Task: estimate the HISS result for an As dangling bond (backed by two Ga and one In) with added OH near the interface of Al2O3 on In0.5Ga0.5As(110) (0.6 Å below interface 1 on the In0.5Ga0.5As side, top Al2O3/In0.5Ga0.5As(110) interface) (remark: one site in one model; a lower structure may be missing; the passivant doesn't stay bonded at the defect; the defect moves or rebonds away from this site; its depth differs with its charge; the same calculation in HSE06 missed its lab check).
Answer: thermodynamic charge-state transition energy (-1/-2) from the valence band top of In0.5Ga0.5As 0.23 eV

Q: What does r2SCAN+rVV10 with HSE06 band edges + a hydrogenic model with r2SCAN's band mass give for a P dopant on a Pb site in clausthalite (PbSe) (under the most favourable growth conditions for the dopant, Δμ_P = 0 eV and Δμ_Pb = -0.97 eV relative to the elemental phases) (remark: not checked against measurements)?
A: The ΔE_f(q = 0) with the Fermi energy at the VBM is 1.65 eV.

Task: estimate the harmonic transition-state theory on RPBE//rev-vdW-DF2 result for the fragmentation of surface-bound Si3H8 into SiH3SiH2 and SiH3 adsorbates on NiSi(010) (Ni and Si in the terminating layer, unit cell edges b < a < c) (remark: a pose with a barely broken bond is lower).
Answer: lg(k_rev/s⁻¹) at 300 °C, site-normalised, unit coverages -1.2

Q: What does harmonic transition-state theory on r2SCAN+rVV10//rev-vdW-DF2 give for the reaction N2H4* → 2 NH2* on Rh(211) precovered with 1.7 (MeCp) per nm² (lateral cell area: 1.78 nm²) (remark: the same calculation in rev-vdW-DF2 missed its lab check on clean surfaces' barriers; the layer has a lower arrangement that the search missed; any barrier to entering the layer is left out; the slab's lower magnetic state isn't used)?
A: The log₁₀ of the reaction probability per gas-surface collision at 300 °C, without blocking by the layer is 0.0.

Q: What does DD-PBE0 on HSE06 geometries give for Ti on Hf's site next to a vacancy of O in HfSiO4 in I41/amd (charge -1, spin 1/2, about Cs symmetry, nucleus: Si with 3 O at 1.68 to 1.69 Å, 3.37 Å from the atom with the most spin)?
A: The integrated spin magnetization in the atom's Voronoi volume is -0.012 electrons.

Task: estimate the r2SCAN ΔSCF on r2SCAN+rVV10 geometries result for an O atom (bonded to C and Si; one of 3 alike) of intact adsorbed Si(OEt)4 on Cu(111) (clean surface) (coverage = 0.67/nm2) (remark: its lab check passed, but had no case like this).
Answer: BE(O 1s) relative to the Fermi edge with single-line experimental calibration 532.70 eV

Task: estimate the r2SCAN with HSE06 band edges result for a Pb dopant on a Mg site in ordered Mg0.5Zn0.5O in Pmc21 (chemically ordered alloy) (remark: a further charge may be stable).
Answer: highest stable charge state 2 e and lower end of the stable charge-state range 0.00 e

Q: What does DFT-r2SCAN give for an O atom (bonded to 4 Zn; 3.50 Å from the defect) at an O vacancy (charge +2; the missing O was bonded to 1 Ga and 2 Zn; nearest metals Zn at 1.8 Å, Ga at 2.4 Å, Zn at 2.5 Å, Zn at 2.7 Å and Ga at 2.8 Å) in amorphous 1:3:6 indium-gallium-zinc oxide (remark: such values missed their lab check; a learned potential made the glass; includes a lasting rearrangement of the glass)?
A: The C_Q(¹⁷O) is -2.74 MHz and the quadrupole asymmetry parameter η is 0.46.

Q: What does BEEF-vdW on rescaled rev-vdW-DF2 geometries give for an interstitial hydrogen impurity just beneath the (100) face of tungsten (1.2 H/nm², most stable site at a depth of 2.15–4.3 Å)?
A: The dissociative absorption energy of gaseous H2 per H atom (negative for exothermic uptake) is 1.01 eV.

Q: What does DFT-r2SCAN give for an O atom (bonded to 1 Ga and 2 Zn; 3.86 Å from the defect) at an O vacancy holding two H (charge +2; as one H on metal and a hydroxyl; the missing O was bonded to 2 Ga and 1 Zn; nearest metals Zn at 1.7 Å, Ga at 1.8 Å, Ga at 3.0 Å, Ga at 3.1 Å and Ga at 3.6 Å) in a-Ga-Zn-O (cation ratio Ga:Zn = 1:1) (remark: such values missed their lab check; a learned potential made the glass; includes a lasting rearrangement of the glass)?
A: The C_Q(¹⁷O) is 5.27 MHz and the quadrupole asymmetry parameter η is 0.60.

Q: What does DFT-HSE06 give for an oxygen divacancy (V(O)–V(O)) in ordered Hf0.5Zr0.5O2 in Pc (first O site with 2 Hf and 1 Zr neighbours (average 2.11 Å), second O site with 2 Hf and 2 Zr neighbours (average 2.19 Å), total moment 0 μB in the -2 charge state and 1 μB in the -3 state) (remark: one charge is never the lowest (negative U); such energies were too low in their lab check)?
A: The E_abs for electron photoemission to the conduction band from q = -3 (vertical) is 1.11 eV.

Q: What does RPBE//r2SCAN+rVV10 give for the removal of one surface atom as AlF3(g) on rearranged form of fluorinated α-Al2O3(1-102), with terminal F and bridging F, after adsorbing 4.9 HF per nm² (A = 1.22 nm² per surface cell) (remark: not checked against measurements; a rebuilt layer, which a real surface needn't reach; an upper bound)?
A: The energy cost of removal at the easiest site found, with any ligands abstracted from the surface is 1.70 eV.

Q: What does rev-vdW-DF2 give for AlHF2/RuAl(110) with mixed Al/Ru termination (remark: this method missed its lab check)?
A: The ΔE_ads (negative for stable adsorption) is -2.70 eV and the ΔE_f (vs. Al(s), HF(g), H2(g)) is -4.91 eV.

Task: estimate the r2SCAN+rVV10 result for the reaction Ge-Ge + HF → Ge-F + H-Ge of one molecule with one Ge-Ge bond in a-GeSe (typical-bond average, N = 3) (remark: barely checked against measurements; a learned potential made the glass; probably about 0.2 eV too low, to judge by coupled cluster on molecules; many such bonds gave no path).
Answer: E(TS) − E(free molecule) − E(empty glass) 1.45 eV and reaction barrier measured from the molecule's most stable state beside the bond 1.63 eV

Task: estimate the RPBE//r2SCAN+rVV10 result for the etch step (*N)3SiF + HF(g) + HF(g) → (*N)2SiF2 + *NH + HF(g) (HF breaking the Si-N back bond, with a second HF as the proton's relay) on a-Si3N4 with 4.3 NH2/nm² and 4.3 NH/nm² (at the Si atom initially bonded to one F (1.60 Å) and three N (1.73, 1.76, 1.78 Å), 1.78 Å bond cleaved, 1.16 nm² surface cell) (remark: not checked against measurements; a proton is already shared or passed in the adsorbed state; one patch of a glass that a learned potential made; one site of one small amorphous model; the surface is metastable, as it has a lower form).
Answer: simultaneous adsorption energy of both reactant molecules (below zero when bound) -0.87 eV

Q: What does r2SCAN ΔSCF give for the Sc–vacancy complex (Sc(Al)–V(Al)) in AlN (charge -3, atom: N with 3 Al at 1.78 to 1.80 Å, 2.1 Å from the defect) (remark: such values missed their lab check)?
A: The N 1s core-level binding energy shift from the defect-free crystal is -2.98 eV, the initial-state term of ΔE_B(N 1s) (defective minus perfect crystal) is -2.90 eV and the screening contribution to the N 1s binding-energy shift with respect to the pristine crystal is -0.08 eV.